Simulation summary

According to HSE06, the F_O defect in melt-quenched amorphous InGaZnO₄ (quench rate: 270 K/ps) (O site, original bond lengths Ga–O 1.87 Å, Zn–O 2.03 and 2.05 Å, In–O 2.26 Å) (remark: a learned potential made the glass; not checked against measurements; one site in one model; may include the glass's own relaxation; includes a lasting rearrangement of the glass) has a Fermi level, counted upwards from the conduction band minimum, at which the ion takes two electrons and parts into a neutral O vacancy and a distant ion (charge +1) of 0.62 eV. At the RPBE level, a Si dangling bond (backed by three Si) near the interface of HfSiO4 on Si(001) (0.6 Å into the Si from interface 1, the upper (001) face of Si against HfSiO4, total charge 0, reaction: Si• + HF → Si-F + H) (remark: one path at one site in one model; not checked against measurements) shows a reaction energy referenced to isolated reactants, with the products fully separated of 0.76 eV. According to LAK on r²SCAN geometries, an O atom (bonded to 1 Ga and 3 Zn; 3.65 Å from the defect) at an O vacancy holding one H (charge +1; as H on metal; the missing O was bonded to 1 Ga and 2 Zn; nearest metals Zn at 1.8 Å, Ga at 1.8 Å, Ga at 2.8 Å, Zn at 2.9 Å and Zn at 3.4 Å) in amorphous mixed oxide of indium, gallium and zinc in the atomic proportions 1:3:6 (remark: such values missed their lab check; a learned potential made the glass) has a C_Q (e²qQ/h) of ¹⁷O of 5.16 MHz. At the r²SCAN+rVV10 level, a CuLaP₂S₆ monolayer isostructural with monolayer CuInP₂S₆ (uniform polarization reversal at fixed lattice, starting with the dipole pointing down, s is the path length over all atoms) (remark: not checked against measurements) shows an energy with respect to the initial configuration at s = 0.28 Å of 28.3 meV per 10-atom cell, an energy with respect to the initial configuration at s = 0.56 Å of 92.4 meV per 10-atom cell, an energy with respect to the initial configuration at s = 0.84 Å of 166.3 meV per 10-atom cell, an energy with respect to the initial configuration at s = 1.14 Å of 216.4 meV per 10-atom cell, an energy with respect to the initial configuration at s = 1.43 Å of 229.1 meV per 10-atom cell and an energy with respect to the initial configuration at s = 1.7 Å of 228.5 meV per 10-atom cell.